Computed values

crystal, space group, case, theory, remark, result
monoclinic GaCu2Ca2, C2/c, "(010) slab, 11.1 Å thin film", DFT (PBEsol), -, γ_surf 0.95 J/m^2
rhombohedral In4ZnMgO8, R3m, -, DFT (r2SCAN), -, cell parameter a 6.344 Å; cell length c 15.19 Å
Ta4W4Mo3, C2/m, "(100) surface, 14.3 Å film", DFT-LDA, -, density of states N(E) averaged over approximately E_F ± 0.2 eV 0.698 states/eV per atom
TaNb2Mo5, I4/mmm, "neutral Mo-on-Nb antisite, 32-atom cell, from the pure elements", vdW-DF2, doubtful: it includes the strain energy of another functional's geometry, defect formation enthalpy ΔH_f -0.05 eV
tetragonal InPt2U2, P4/mbm, "(100) slab, 3.8 Å thin film", PBEsol+SOC, not the ground state, magnetic moment per atom 0.88 μB per atom
LaUAs2, P4/mmm, "(110) surface, 11.8 Å film", MGGAC, -, magnetic moment per atom 0.72 μB per atom
tetragonal CuY8Se7, I4/mmm, "tellurium substitutional on selenium (site 2 of 2), 1 out of 14", r2SCAN+SOC, -, density of states N(E) averaged over approximately E_F ± 0.4 eV 0.432 states/eV per atom
monoclinic Zr3HfS8, Cm, -, PET-OMAD-S+D3(BJ) (machine-learned potential), -, formation enthalpy -1.69 eV/atom
tetragonal InCrHf2, P4/mmm, "(110) slab, 4.6 Å thin film", DFT (PBEsol), "doubtful: the cells may be in different spin or electronic states, so their differences needn't come from the stated change", shortest interatomic contact 2.501 Å
trigonal AlGaIn2As4, P3m1, "neutral indium-on-gallium antisite defect, 32-site supercell", hybrid DFT (HSE06), -, calculated widest gap in the density of states around E_F 0.888 eV; calculated electronic gap between occupied and empty levels 0.888 eV
rhombohedral BiLaCa2O6, R-3, "(11-20) slab, 12.0 Å thin film", r2SCAN+D3(BJ)-ATM, -, calculated band gap E_g 2.13 eV
trigonal Zr3HfSb2P2, P3m1, "(11-20) slab, 3.8 Å thin film", AM05, -, work function φ 4.37 eV
tetragonal CaSrBa2, P4mm, -, HISS+SOC, -, density of states N(E) averaged over approximately E_F ± 0.2 eV 0.856 states/eV per atom; mean magnitude of the group velocity on the Fermi surface 2.629 10⁵ m/s
monoclinic AlCuSeTe, Cc, "(010) slab, 8.2 Å thin film", hybrid DFT (HSE06), -, electron affinity (EA) 3.55 eV
tetragonal SnPdAu2, I-4m2, "(100) slab, 6.1 Å thin film", DFT (PBEsol), -, γ_surf 1.06 J/m^2
trigonal TaHf2S2Se4, P3m1, "neutral selenium vacancy (site 4 of 4), 36-atom supercell, elemental reference states", mBEEF, doubtful: it includes the strain energy of another functional's geometry, defect formation enthalpy ΔH_f 1.23 eV